Computed values

| formula | space group | case | method | remark | result |
|---|---|---|---|---|---|
| TiPdGe | P-62m | Hf substituting for Ti, 11.1% Hf | vdW-DF3-opt1 | - | density of states within about 0.4 eV of the Fermi level 0.606 states/eV per atom |
| Cu3Au-type VPt$_3$ | - | Mg substituting for Pt, substituted fraction x = 1/24 | r2SCAN | - | density of states within about 0.4 eV of the Fermi level 0.798 states/eV per atom; spin polarisation near the Fermi level 68.46 %; net spin moment of the cell 11.81 μB; largest spin moment on one atom 1.831 μB |
| L12-ordered Au$_3$Cu | - | Ta substituting for Au, substituted fraction x = 1/24 | r2SCAN | - | density of states within about 0.4 eV of the Fermi level 0.369 states/eV per atom |
| Sr$_2$ZnGa$_3$Al$_4$ | P$\bar{4}$m2 | - | BEEF-vdW | - | density of states within about 0.4 eV of the Fermi level 0.258 states/eV per atom |
| Nb6PtAl | Pm-3 | neutral Pt-on-Nb antisite, 32-atom cell | r2SCAN+SOC | - | density of states within about 0.4 eV of the Fermi level 0.992 states/eV per atom |
| Ni2Zr3Ge4 | C2/m | neutral Zr vacancy (8-fold site), 27-atom cell | LDA | - | density of states within about 0.4 eV of the Fermi level 0.530 states/eV per atom |
| Sc$_3$Rh$_2$PdGa$_3$ | P31m | - | rev-vdW-DF2 | - | density of states within about 0.4 eV of the Fermi level 0.677 states/eV per atom |
| Sr$_2$Rh$_4$NiSb$_3$ | P$\bar{4}$m2 | neutral Sr-on-Rh antisite (site 3 of 3), cell size N$_{atoms}$ = 30 | PBEsol | - | density of states within about 0.4 eV of the Fermi level 0.720 states/eV per atom; largest spin moment on one atom 0.000 μB |
| CuGaCr$_4$S$_8$ | F$\bar{4}$3m | neutral Cu-on-Cr antisite, cell size N$_{atoms}$ = 28 | PBEsol | not the ground state; doubtful: the moment doesn't fit the electron count, so bands are partly filled on this k-mesh | density of states within about 0.4 eV of the Fermi level 0.340 states/eV per atom; spin polarisation near the Fermi level 65.13 %; net spin moment of the cell 18.8 μB; largest spin moment on one atom 2.676 μB |
| Ba$_3$FeSb$_2$O$_6$ | P$\bar{3}$m1 | - | PBEsol | not the ground state | density of states within about 0.4 eV of the Fermi level 0.434 states/eV per atom; spin polarisation near the Fermi level -53.79 %; largest spin moment on one atom 3.504 μB |
| Ta$_8$Nb$_2$C$_7$S | Cm | close dopant pair | PBEsol | - | density of states within about 0.4 eV of the Fermi level 0.353 states/eV per atom; interaction energy of the pair (negative for attraction) -0.550 eV |
| Ni7LiCu4 | Pmm2 | - | PBEsol | - | density of states within about 0.4 eV of the Fermi level 1.150 states/eV per atom; spin polarisation near the Fermi level -34.75 %; largest spin moment on one atom 0.426 μB; energy of mixing from Ni7Cu5 and Ni7Li5 in the Pmm2 structure -11.36 meV/atom |
| SrPt$_3$Ga$_2$ | P6/mmm | - | PBEsol | - | density of states within about 0.4 eV of the Fermi level 0.298 states/eV per atom |
| ScPt12Sn3 | P4/mmm | - | vdW-DF3-opt1 | - | density of states within about 0.4 eV of the Fermi level 0.441 states/eV per atom |
| A15 triniobium tin | Pm$\bar{3}$n | Hf substituting for Nb, substituted fraction x = 1/24 | HSE06 | - | density of states within about 0.4 eV of the Fermi level 0.929 states/eV per atom |
| Ba$_2$Pt$_3$PdZn$_4$ | P$\bar{4}$m2 | - | HSE12s | - | density of states within about 0.4 eV of the Fermi level 0.276 states/eV per atom |